Simulation summary

second intermediate in the aqueous cleavage of the Ge-N bond of GeF3-NH2 (a cluster model of the oxidised surface of a nitride of Ge) by water, 3 further explicit waters, in pure water, associative path; at this point: adduct by ωB97M-V/SMD//B3LYP-D4 => Wiberg bond index of the Ge–N bond to the leaving group 0.75, IAO charge on the central Ge atom 1.82 e, IAO-derived partial atomic charge on the N being displaced -0.91 e, WBI(Ge–O, new bond) 0.72
the second intermediate in the aqueous cleavage of the Ge-N bond of GeF3-NHGe(OH)3 (a cluster model of the oxidised surface of a nitride of Ge) by HF, 3 further explicit waters, etchant at 1 mol/L, associative path; at this point: adduct by ωB97M-V/SMD//B3LYP-D4 => Wiberg bond index of the Ge–N bond to the leaving group 0.63, IAO charge on the central Ge atom 1.89 e, IAO-derived partial atomic charge on the N being displaced -0.92 e, WBI(Ge–O, new bond) 0.48
fifth intermediate in the aqueous cleavage of the Ge-N bond of GeF3-NHGe(OH)3 (a cluster model of the oxidised surface of a nitride of Ge) by H2O2 (keeping its O-O bond), 3 further explicit waters, etchant at 1 mol/L, associative path; at this point: adduct by ωB97M-V/SMD//B3LYP-D4 => Wiberg bond index of the Ge–N bond to the leaving group 0.46, IAO charge on the central Ge atom 1.79 e, IAO-derived partial atomic charge on the N being displaced -0.89 e